Simulation summary

We ran r2SCAN+rVV10 on a neutral Pb atom on Si's site in clean Si(001)-(2×1) with a top layer of P (2.36 nm² cell) and found that its mean distance from Pb in the second atomic layer to its bonded host neighbours is 2.67 Å, its mean host–Pb bond length for substitutional Pb in the third atomic layer between the dimer rows is 2.62 Å, its mean bond length of Pb to its host neighbors in the fourth layer, inter-row site is 2.61 Å, its mean Pb–host bond length in the fourth atomic layer (under a dimer row) is 2.54 Å, its d_avg of the Pb–host bonds with Pb in atomic layer 6 is 2.57 Å and its mean nearest-neighbour Pb–host distance in the ninth atomic layer is 2.57 Å.

We ran r2SCAN+rVV10 on a neutral Pb atom on Si's site in clean silicon(001)-2×1 with its top two layers of germanium (2.36 nm² cell) (remark: includes a rearrangement of the surface) and found that its average Pb–host bond length, third atomic layer, beneath a dimer row is 2.83 Å.